First-principles data

β-Al0.25In0.25Ga1.5O3/β-Al0.5In0.5GaO3 on β-Ga2O3(010) by a dielectric-dependent hybrid + SOC (remark: this method failed a lab check: barrier for holes) => valence band offset Ev(first layer) − Ev(second layer) -0.205 eV
interface of AlGaN (Al content 18.75%) with InAlN (In content 12.5%) (substrate: Al0.1875Ga0.8125N(0001)) by HSE06 + SOC (remark: this method failed a lab check: barrier for holes) => valence band offset Ev(first layer) − Ev(second layer) 0.339 eV
β-In0.25Ga1.75O3/β-Al1.25In0.5Ga0.25O3 on β-Al0.25Ga1.75O3(−201) by a dielectric-dependent hybrid + SOC (remark: this method failed a lab check: barrier for holes) => valence band offset Ev(first layer) − Ev(second layer) 0.0338 eV
interface of AlGaN (Al content 18.75%) with AlN (substrate: Al0.1875Ga0.8125N(0001)) by HSE06 + SOC (remark: this method failed a lab check: barrier for holes) => valence band offset Ev(first layer) − Ev(second layer) 0.435 eV
AgTaO3/NaSbO3 on LSAT(001) by a dielectric-dependent hybrid + SOC => valence band offset Ev(first layer) − Ev(second layer) 1.64 eV, calculated bandgap of the first layer 3.07 eV, calculated bandgap of the second layer 3.63 eV
interface of LaGaO3 with NaSbO3 (substrate: Ba0.5Sr0.5TiO3(001)) by a dielectric-dependent hybrid + SOC => valence band offset Ev(first layer) − Ev(second layer) 0.584 eV, calculated bandgap of the first layer 5.60 eV, calculated bandgap of the second layer 2.95 eV
In0.4375Al0.5625P/MgS on Ge(110) by HSE06 + SOC => valence band offset Ev(first layer) − Ev(second layer) 1.95 eV, calculated bandgap of the first layer 2.20 eV, calculated bandgap of the second layer 4.53 eV
La0.5Y0.5ScO3/SrSnO3 on Sr0.5Pb0.5HfO3(001) by a dielectric-dependent hybrid + SOC => valence band offset Ev(first layer) − Ev(second layer) 0.705 eV, calculated bandgap of the first layer 6.06 eV, calculated bandgap of the second layer 4.06 eV
interface of InAsP (P content 68.75%) with GeSn (Sn content 12.5%) (substrate: In0.8125Ga0.1875P(110)) by HSE06 + SOC => valence band offset Ev(first layer) − Ev(second layer) -0.766 eV, calculated bandgap of the first layer 1.06 eV, calculated bandgap of the second layer 0.123 eV
β-Al0.5Ga1.5O3/β-Al1.5In0.25Ga0.25O3 on β-AlGaO3(001) by a dielectric-dependent hybrid + SOC (remark: this method failed a lab check: barrier for holes) => valence band offset Ev(first layer) − Ev(second layer) 0.254 eV
interface of KNbO3 with SrZr0.75Ti0.25O3 (substrate: KTa0.5Nb0.5O3(001)) by a dielectric-dependent hybrid + SOC => valence band offset Ev(first layer) − Ev(second layer) 0.256 eV, calculated bandgap of the first layer 2.90 eV, calculated bandgap of the second layer 4.87 eV
interface of SiGe (Ge content 90.625%) with ZnSTe (Te content 56.25%) (substrate: GaAs(110)) by HSE06 + SOC => valence band offset Ev(first layer) − Ev(second layer) 0.928 eV, calculated bandgap of the first layer 0.745 eV, calculated bandgap of the second layer 2.04 eV
interface of NaSbO3 with PbHf0.25Ti0.75O3 (substrate: CaZr0.5Ge0.5O3(001)) by a dielectric-dependent hybrid + SOC => valence band offset Ev(first layer) − Ev(second layer) -2.19 eV, calculated bandgap of the first layer 3.59 eV, calculated bandgap of the second layer 2.37 eV
interface of NaSbO3 with BiAlO3 (substrate: La0.5Y0.5AlO3(001)) by a dielectric-dependent hybrid + SOC => valence band offset Ev(first layer) − Ev(second layer) -1.87 eV, calculated bandgap of the first layer 4.31 eV, calculated bandgap of the second layer 3.20 eV
K0.5Ag0.5NbO3/CaSnO3 on KTaO3(001) by a dielectric-dependent hybrid + SOC => valence band offset Ev(first layer) − Ev(second layer) 1.07 eV, calculated bandgap of the first layer 2.71 eV, calculated bandgap of the second layer 4.83 eV
interface of GaAs with Ge (substrate: Ge(110)) by HSE06 + SOC => valence band offset Ev(first layer) − Ev(second layer) -0.582 eV, calculated bandgap of the first layer 1.31 eV, calculated bandgap of the second layer 0.716 eV [measured: the interface of GaAs with Ge: valence band offset 0.53 eV (in size, Ge grown on GaAs)]
interface of InGaN (In content 12.5%) with InGaN (In content 25%) (substrate: In0.25Ga0.75N(0001)) by HSE06 + SOC (remark: this method failed a lab check: barrier for holes) => valence band offset Ev(first layer) − Ev(second layer) -0.0834 eV
interface of In0.125Al0.3125Ga0.5625As with ZnCdSe (Zn content 75%) (substrate: Ge(110)) by HSE06 + SOC => valence band offset Ev(first layer) − Ev(second layer) 0.760 eV, calculated bandgap of the first layer 1.58 eV, calculated bandgap of the second layer 1.98 eV
interface of GaN with InGaN (In content 37.5%) (substrate: In0.125Ga0.875N(0001)) by HSE06 + SOC (remark: this method failed a lab check: barrier for holes) => valence band offset Ev(first layer) − Ev(second layer) -0.308 eV
interface of KTaO3 with CaHfO3 (substrate: SrTiO3(001)) by a dielectric-dependent hybrid + SOC => valence band offset Ev(first layer) − Ev(second layer) 0.0390 eV, calculated bandgap of the first layer 3.85 eV, calculated bandgap of the second layer 6.71 eV
β-In0.25Ga1.75O3/β-AlGaO3 on β-Ga2O3(−201) by a dielectric-dependent hybrid + SOC (remark: this method failed a lab check: barrier for holes) => valence band offset Ev(first layer) − Ev(second layer) 0.298 eV
β-Al0.5In0.25Ga1.25O3/β-Al1.5In0.25Ga0.25O3 on β-Al0.75Ga1.25O3(−201) by a dielectric-dependent hybrid + SOC (remark: this method failed a lab check: barrier for holes) => valence band offset Ev(first layer) − Ev(second layer) 0.352 eV
interface of CaSnO3 with NaSbO3 (substrate: LSAT(001)) by a dielectric-dependent hybrid + SOC => valence band offset Ev(first layer) − Ev(second layer) 0.226 eV, calculated bandgap of the first layer 5.33 eV, calculated bandgap of the second layer 3.63 eV
interface of Cd0.25Mg0.75S0.8125Se0.1875 with AlAs (substrate: Ge(110)) by HSE06 + SOC => valence band offset Ev(first layer) − Ev(second layer) -1.65 eV, calculated bandgap of the first layer 3.46 eV, calculated bandgap of the second layer 1.97 eV